| crystal | symmetry | system | theory | remark | result |
|---|---|---|---|---|---|
| Ti<sub>5</sub>Si<sub>3</sub> | P6<sub>3</sub>/mcm, no. 193 | vacancy-mediated Y diffusion, on Ti's site, paired with a vacancy of Ti | DFT-r2SCAN | - | magnetic moment of Y at the transition state 0.01 Bohr magnetons; defect relaxation volume in the saddle-point configuration 14.3 Å³; minimum Y-Si distance at the transition state 2.70 Å; minimum Y-Ti distance at the transition state 3.10 Å |
| the reaction SiH3Cl* → SiH2Cl* + H* on Si-terminated MnP-type RhSi(011) (axes b < a < c) precovered with 15.2 F per nm² | - | 1.58 nm² cell | r²SCAN+rVV10//rev-vdW-DF2 | the same calculation in rev-vdW-DF2 missed its lab check on clean surfaces' barriers; the layer has a lower arrangement that the search missed; the surface itself rearranges; counts from the reactant's rearranged layer; the top may be too high, as its layer is in a higher form than the reactant's; may include a further rebuilding of the surface; the layer is metastable; a lower path, on which other bonds change too, may exist; only an estimate, as no saddle converged; a reactant or product has no intact minimum; it binds differently on the clean surface | ΔΔE_TS (covered − clean, each vs. gas phase) 1.87 eV |
| fluorinated monoclinic HfO2(-111), with 18.3 F per nm² | - | F atom (bonded to Mo; F-Mo 1.81 Å) of intact adsorbed MoF6, coverage 0.76 per nm² | r²SCAN on r²SCAN+rVV10 geometries | the surface is metastable, as it has a lower form; a bond of the surface opens; less sure, as electrons probably drifted into a level that the hole pulls down | net Bader charge of the core-ionized fluorine atom, core-hole charge included 0.08 e; gain in QTAIM electron population of the adsorbate due to the core hole (exaggerates the charge transfer) 0.19 |
| Ge-I | - | substitutional Co dopant, at the measured lattice, charge 0, spin 1/2, about C3v symmetry, nucleus: Co with 4 Ge at 2.35 to 2.38 Å, part of the defect and with the most spin | DD-PBE0 on HSE06 geometries | may be spin-contaminated | ∫(ρ↑ − ρ↓) dV over the atom's Voronoi cell 1.420 electrons |
| (Ge, Sn) co-doped monoclinic ZrO<sub>2</sub> (P21/c) with 3.12% Ge and 3.12% Sn on the cation sites | - | stress-free, one quasi-random Zr30GeSnO64 cell | DFT-r2SCAN | - | direction-averaged clamped-strain static permittivity 20.1; ε<sub>min</sub>^S (static, smallest principal value) 16.8; middle principal static relative permittivity at fixed strain 20.6; largest principal static dielectric constant at fixed strain 23.0 |
| surface step RhCl(CO)<sub>2</sub>* + O* → RhCl(CO)* + CO<sub>2</sub>* on an Rh(111) slab carrying 9.9 preadsorbed O atoms per nm² | - | 1.01 nm² cell | harmonic transition-state theory on optB88-vdW//rev-vdW-DF2 | the same calculation in rev-vdW-DF2 missed its lab check on clean surfaces' barriers; the layer rearranges into a higher form than its reference, and a lower one may exist; the search may have missed a lower arrangement of the layer; the barrier may be too low, as DFT didn't follow the whole path; DFT didn't follow the whole path; may be too fast, as any rise to the separated fragments isn't counted | log10 of the forward rate constant in s⁻¹ at 200 °C, per site at unit coverages -0.8; log10 of the forward rate constant in s⁻¹ at 300 °C, per site at unit coverages 1.6; log10 of the forward rate constant in s⁻¹ at 400 °C, per site at unit coverages 3.3 |
| single Cd atom on freestanding pristine monolayer 1T-SnS<sub>2</sub> | - | - | r²SCAN+rVV10 | not checked against measurements; a lower state that displaces an atom of the sheet isn't counted | permeation barrier across the sheet, referenced to the lowest-energy site 2.30 eV |
| indium gallium oxide (amorphous, 1 In per 5 Ga) | - | Ga atom (bonded to 4 O; 3.15 Å from the defect) at an O vacancy holding one H (charge +1; as H on metal; the missing O was bonded to 4 Ga; nearest metals Ga at 1.9 Å, Ga at 2.1 Å, Ga at 2.5 Å, Ga at 2.7 Å and Ga at 3.0 Å) | DFT-r2SCAN | not checked against measurements; a learned potential made the glass; the structure isn't a minimum in HSE06; includes a lasting rearrangement of the glass; without the cell's charged background, about 0.2 eV higher per unit of positive charge; with the core hole its sign may differ | initial-state Ga 1s core-level binding energy shift relative to the Ga average in the defect-free film 0.39 eV; Ga 1s binding energy shift without final-state effects, relative to the same atom in the absence of the defect -0.03 eV |
| aqueous ligand exchange [Y(H<sub>2</sub>O)<sub>8</sub>]³⁺ + C<sub>2</sub>H<sub>6</sub>O<sub>7</sub>P<sub>2</sub>²⁻ → [Y(C<sub>2</sub>H<sub>6</sub>O<sub>7</sub>P<sub>2</sub>)(H<sub>2</sub>O)<sub>6</sub>]⁺ + 2 H<sub>2</sub>O | - | ligand, in any protonation state: 1-hydroxyethane-1,1-diphosphonate | r²SCAN-D4/SMD//B3LYP-D4 with 12 explicit outer waters | the same calculation in ωB97M-V/SMD missed its lab check; the method's mean absolute error on like measurements is 2.9 log units | log₁₀ K<sub>bind</sub> (25 °C) 9.3 |
| cubic Y<sub>2</sub>O<sub>3</sub> | - | vacancy-Hf pair (V<sub>Y</sub>–Hf<sub>Y</sub>), charge -1, spin 1/2, on the Y site with 6 O at a mean 2.28 Å and the Y site with 6 O at a mean 2.28 Å, about C1 symmetry, nucleus: O with 4 Y at 2.26 to 2.33 Å, 2.79 Å from the atom with the most spin | DD-PBE0 on HSE06 geometries | this charge is never the stable one | a<sub>iso</sub>(¹⁷O) -6.21 MHz; electron–nuclear dipolar coupling constant T for ¹⁷O (A∥ = A<sub>iso</sub> + 2T) -6.80 MHz; ¹⁷O quadrupole coupling constant -1.23 MHz; ∫(ρ↑ − ρ↓) dV over the atom's Voronoi cell 0.037 electrons |
| α-Al<sub>2</sub>O<sub>3</sub> | - | Be dopant on an Al site, charge 0, spin 1/2, about C1 symmetry, nucleus: O with 3 Al at 1.87 to 2.00 Å, with the most spin | DFT-HSE06 | - | ¹⁷O principal hyperfine coupling constant (smallest in magnitude) 68.2 MHz; intermediate-magnitude principal value of the ¹⁷O hyperfine tensor 68.4 MHz; ¹⁷O principal hyperfine coupling constant (largest in magnitude) -292 MHz; core-polarization contribution to the ¹⁷O isotropic hyperfine coupling constant 101 MHz |
| indium gallium oxide (amorphous, 3 In per 1 Ga) | - | In atom (neighbours O at 2.06, 2.08, 2.09, 2.16 and 2.19 Å; nearest metal In at 3.13 Å; 2.45 Å from the defect) at an O vacancy (charge +2; the missing O was bonded to 3 In; nearest metals In at 2.4 Å, In at 2.6 Å, In at 2.8 Å, In at 2.8 Å and Ga at 2.9 Å) | HSE06 ΔSCF on r²SCAN geometries | not checked against measurements; a learned potential made the glass; without the cell's charged background, about 0.2 eV higher per unit of positive charge | XPS chemical shift ΔE<sub>b</sub> of the In 3d level relative to its mean in the defect-free film 0.23 eV |
| CH<sub>3</sub>CH<sub>2</sub>OH* → CH<sub>3</sub>CH<sub>2</sub>O* + H* on Ru(0001) already carrying 9.8 × 10¹⁴ O adatoms/cm² | - | 1.02 nm² cell | harmonic transition-state theory on optB88-vdW//rev-vdW-DF2 | the same calculation in rev-vdW-DF2 missed its lab check on clean surfaces' barriers; any barrier to entering the layer is left out | log10 of the unblocked reaction probability per gas-surface encounter at 300 °C (no blocking by the layer) -2.8 |
| (100) surface of Si<sub>0.5</sub>Ge<sub>0.5</sub> whose dimers each carry OH on silicon and H on germanium, on alternate sides of the row | - | etch step (*GeH)(*Si)2Si(OH) + HF(g) + HF(g) → (*GeH)(*Si)SiF(OH) + *SiH + HF(g) (HF breaking the Si-Si back bond, with a second HF as the proton's relay), at the Si that starts bonded to O at 1.66, Si at 2.35, Si at 2.36 and Ge at 2.47 Å, whose 2.35 Å bond breaks, 1.22 nm² cell | r²SCAN+rVV10 | one random arrangement of the alloy | new Si-F bond length in the product 1.61 Å; new Si-H bond length in the product 1.48 Å |
| uncovered RuO<sub>2</sub>(110) surface | - | reaction Ti(NMe2)4 → Ti(NMe2)3* + NMe2* (dissociative adsorption), 1.18 nm² cell | rev-vdW-DF2//r²SCAN+rVV10 | not checked against measurements; its electronic state is in doubt; r2SCAN+rVV10's magnetism here may be an artefact | adsorption energy of the reactant before it reacts (negative values mean binding) -2.27 eV; ΔE<sub>rxn</sub> from the separated reactants to the product, at the most favourable site found -5.17 eV |
| reactant complex of the gas-phase protolysis Ir(acac)3 + CH3OH → Ir(CH3O)(acac)2 + Hacac | - | singlet; Hacac: acetylacetone (enol), acac: acetylacetonate | ωB97X-D3(BJ) | - | interatomic distance R(Ir-O) for the bond cleaved during the reaction 2.02 Å; Mayer bond order of the reaction's scissile Ir–O bond 1.07; interatomic distance R(H-O) for the bond cleaved during the reaction 0.97 Å; Mayer bond order of the reaction's scissile H–O bond 0.95; Ir-O internuclear distance for the bond formed in going from reactants to products 4.11 Å; Mayer bond order (MBO) of the Ir–O bond created during the reaction 0.00 |